Calculated properties

The gallium-gallium pair (Ga_Al–Ga_Al) in corundum (alumina) (charge -1, spin 1/2, about C1 symmetry, nucleus: Al with 6 O at 1.80 to 1.99 Å, 3.72 Å from the atom with the most spin) was studied in DD-PBE0 on HSE06 geometries (remark: this charge is never the stable one; the isotropic part lacks core polarization), where its a_iso(²⁷Al) equals 11.8 MHz and its axial part b of the aluminum-27 hyperfine interaction (A∥ = A_iso + 2b) equals 0.57 MHz.